Computed values

crystal	method	interface energy E_int [J m⁻²]
PtAl2 deposited on In2AsP(001)	r2SCAN	0.89
PtGe2 deposited on AlGaAs2(110)	r2SCAN	0.71
Pd3B on GaN(10-10)	r2SCAN	1.53
AuCu deposited on diamond(110)	r2SCAN	4.72